First-principles data

When MgFeInS₄ (P3m1, no. 156) is calculated with DFT-r2SCAN, the mass density is 3.39 g/cm³, the signed distance to the hull of all other phases (positive above) is 63 meV/atom and the cohesive energy (E_coh) is 3.83 eV atom⁻¹.
When SrLaCrRuO6 (P21) is calculated with DFT-r2SCAN, the mass density is 6.60 g/cm³, the signed distance to the hull of all other phases (positive above) is 10 meV/atom and the cohesive energy (E_coh) is 5.86 eV atom⁻¹.
We ran DFT-r2SCAN on CdSb-type ZnAs and found that its mass density is 6.00 g/cm³, its signed distance to the hull of all other phases (positive above) is 23 meV/atom and its cohesive energy (E_coh) is 2.37 eV atom⁻¹.
When TaSbO₄ (Pnna, no. 52) is calculated with DFT-r2SCAN, the mass density is 7.42 g/cm³, the signed distance to the hull of all other phases (positive above) is -34 meV/atom and the cohesive energy (E_coh) is 6.07 eV atom⁻¹. In experiments on TaSbO4 (stibiotantalite, Pna21), the density is 7.5 g/cm³.